Simulation summary

ScIn2N3 [Immm] / PBEsol / lattice parameter along the a axis 3.255 Å / b-axis length 4.640 Å / c-axis length 9.650 Å / ρ 7.215 g/cc / avg. NN distance rNN 2.270 Å